Computed values

quartz (silica) [P3221], pair made of carbon incorporated on the oxygen sublattice and magnesium incorporated on the silicon sublattice, charge 0, spin 1, about C1 symmetry, nucleus: O with 2 Si at 1.62 Å, 2.97 Å from the atom with the most spin | r²SCAN on HSE06 geometries (remark: the ground state is unsure; in a test radical the isotropic part was over 25% off the all-electron value) | isotropic ¹⁷O HFCC: -8.77 MHz | b(¹⁷O) in A∥ = a + 2b: -1.07 MHz
monoclinic hafnium oxide, iron incorporated on the hafnium sublattice, charge +1, spin 5/2, about C1 symmetry, nucleus: O with 1 Fe at 1.87 Å and 2 Hf at 2.09 to 2.10 Å, 1.87 Å from the atom with the most spin | PBEsol on HSE06 geometries (remark: not a gapped ground state in this method) | isotropic ¹⁷O HFCC: -2.65 MHz | b(¹⁷O) in A∥ = a + 2b: 2.48 MHz | ¹⁷O quadrupole coupling constant: -3.92 MHz | site spin magnetisation (Voronoi-cell integration): 0.100 electrons
sapphire (alumina), pair made of interstitial hydrogen and interstitial hydrogen, charge +1, spin 1/2, about C1 symmetry, nucleus: O with 4 Al at 1.87 to 2.01 Å and 1 H at 1.94 Å, 1.94 Å from the atom with the most spin | PBEsol on HSE06 geometries (remark: this charge is never the stable one) | isotropic ¹⁷O HFCC: -28.7 MHz | b(¹⁷O) in A∥ = a + 2b: -10.4 MHz | ¹⁷O quadrupole coupling constant: 1.96 MHz | site spin magnetisation (Voronoi-cell integration): 0.060 electrons